Zr4C3 (C2/m), dilute Be solute
functional: r²SCAN
heat of solution of Be: 0.34 eV
heat of solution of Be at saturation: 0.61 eV
change of volume by one atom of Be: 7.5 Å³